{"compound": "C₂H₆N₄O₂", "space_group": "P2₁/c, #14", "method": "HSE06+D3", "theoretical band gap [eV]": 4.22}
{"compound": "Pt₂PdFe₉", "space_group": "P4/mmm, #123", "system": "ε_[001] = -1.5%, uniaxial", "method": "TM", "density of states within about 0.4 eV of the Fermi level [states/eV per atom]": 1.010, "spin polarisation near the Fermi level [%]": -55.25, "largest spin moment on one atom [μB]": 2.708}
{"compound": "CBrN", "space_group": "P4/nmm, #129", "method": "r²SCAN+SOC", "theoretical band gap [eV]": 5.57}
{"compound": "Zr2S3Se", "space_group": "Fmm2", "system": "at 12 GPa", "method": "vdW-DF3-opt2", "density of states within about 0.2 eV of the Fermi level [states/eV per atom]": 0.424}